Simulation summary

r2SCAN with HSE06 band edges predicts that silver replacing beryllium in wurtzite BeO (μi = μi(pure element) for every species) (remark: not converged with the cell's size; not checked against measurements) has a ΔHf (EF = E_VBM + Eg/2) of 8.03 eV and a ground-state defect charge for EF − EV = Eg/2 of -1 e.
r2SCAN+rVV10 with HSE06 band edges gives silver replacing antimony in BiSbTe3 (space group P2/m) (ordered alloy, elemental reference states for all atomic chemical potentials) (remark: an unsure finite-size correction; not checked against measurements) a ΔHf (EF = E_VBM + Eg/2) of 0.27 eV and a ground-state defect charge for EF − EV = Eg/2 of -2 e.
r2SCAN with HSE06 band edges predicts that rhodium replacing magnesium in ordered Mg0.5Zn0.5O (space group Pmc21) (ordered alloy, elemental reference states for all atomic chemical potentials) (remark: not checked against measurements) has a ΔHf (EF = E_VBM + Eg/2) of 6.32 eV and a ground-state defect charge for EF − EV = Eg/2 of 1 e.
r2SCAN with HSE06 band edges predicts that Er on Al's site in alpha-AlF3 (space group R-3c) (with the pure elements as reservoirs) (remark: not converged with the cell's size; the guest's 4f shell is frozen; not checked against measurements) has a ΔHf (EF = E_VBM + Eg/2) of -0.72 eV and a ground-state defect charge for EF − EV = Eg/2 of 0.00 e.
r2SCAN with HSE06 band edges predicts that nitrogen replacing phosphorus in ordered Ga0.75Al0.25P (space group P-43m) (ordered alloy, elemental reference states for all atomic chemical potentials) (remark: not checked against measurements) has a ΔHf (EF = E_VBM + Eg/2) of 0.82 eV and a ground-state defect charge for EF − EV = Eg/2 of 0.00 e.
r2SCAN with HSE06 band edges gives vanadium replacing indium in ordered In0.5Al0.5P (space group P-4m2) (μi = μi(pure element) for every species) (remark: not checked against measurements) a ΔHf (EF = E_VBM + Eg/2) of 0.35 eV and a ground-state defect charge for EF − EV = Eg/2 of 0.00 e.
rev-vdW-DF2 with HSE06 band edges gives Na on Mg's site in MgZn3Se4 (space group P-43m) (an ordered alloy, with the pure elements as reservoirs) (remark: not checked against measurements) a ΔHf (EF = E_VBM + Eg/2) of 1.62 eV and a ground-state defect charge for EF − EV = Eg/2 of -1 e.
HSE06 predicts that tin replacing bismuth in rhombohedral Bi2Se3 (space group R-3m) (μi = μi(pure element) for every species) (remark: not checked against measurements) has a ΔHf (EF = E_VBM + Eg/2) of 0.18 eV, a ground-state defect charge for EF − EV = Eg/2 of 1 e, a formation energy in the +1 charge state with the Fermi level at the valence band maximum of -0.23 eV and a formation energy in the -1 charge state with the Fermi level at the valence band maximum of 0.82 eV.